Calculations on TaMoCo [P3m1, no. 156] with PBEsol yield a magnetization M of 0.18 μB/atom. With PET-OMat-S (machine-learned potential), we obtain for Ca2CoZnO6 [C2/m, no. 12] (remark: without LO-TO splitting) a highest Γ-point phonon frequency of 596 1/cm. Calculations on ZrPtGe2 [P4/nmm, no. 129] (at 2 GPa) with r2SCAN yield an atomic volume of 17.1 Å³ per atom. With PET-OMat-S (machine-learned potential), we obtain for Ca2Cu3AlGe4 [P-4m2] a lowest optical phonon frequency at Γ (imaginary shown as negative) of 61.67 1/cm. With SCAN, we obtain for RaBi2O6 [P-31m, no. 162] an atomic volume of 18.1 Å³ per atom. Calculations on RhNi3Ag2 [Amm2] with r2SCAN yield an atomic volume of 13.4 Å³ per atom. Calculations on NaIn2Br3 [Immm] with LAK yield an E_f of -1.32 eV per atom. Calculations on RuRh [P-3m1, no. 164] (+1% uniaxial strain along [11-20]) with PBEsol yield a N(E) within ~0.2 eV of EF of 1.169 states/eV per atom, a strain energy per atom of 1.759 meV/atom and an axial stress under uniaxial loading (tensile positive) of 4.368 GPa.